r2SCAN+rVV10 predicts that MoO6SiSn2 [#146] (remark: doubtful: two programs disagree under rVV10) has a unit-cell edge length c of 20.32 Å. r2SCAN gives the Ta-Au compound TaAu [#67] (under an applied pressure of 10 GPa) a DOS within ~0.2 eV of EF of 0.626 states/eV per atom and a mean magnitude of the group velocity on the Fermi surface of 5.296 10⁵ m/s. rVV10 gives Se3TaTeW [#156] (strained +1.5% in shear between [0001] and [1-100]) a lowest optical phonon frequency at Γ (imaginary shown as negative) of 17.75 cm⁻¹. PBEsol gives the Ba-Ga-Al compound BaGa3Al [#107] a ρ(300 K) of 21 micro-ohm cm. r2SCAN gives PbHg2S3 [Cc] a volume per atom of 27 Å³ per atom. HSE06 gives the Rh-Cu-In compound Rh3Cu2In [#123] a total magnetic moment per atom of 0.4 μB/atom. optB88-vdW predicts that the calcium tin telluride CaSnTe2 [#1] has a volume per atom of 34 Å³ per atom. PBEsol gives Mg2SeTe [R-3m] (remark: doubtful) a static dielectric constant ε0 of 21. PBEsol predicts that the Ni-Zn-Cu-Al compound Ni4ZnCuAl2 [#65] has a Debye characteristic temperature from elastic data of 481.6 K. r2SCAN+D4 predicts that Al5As4In2P3 [#160] (-1.5% axial strain in the [0001] direction) has a theoretical band gap of 1.6 eV. r2SCAN gives ordered Al0.2Sc0.4In0.4N [#44] a volume per atom of 11 Å³ per atom. PBEsol predicts that the barium tin titanium oxide Ba3SnTi2O9 [#164] has a ΔEf of -2.9 eV atom⁻¹.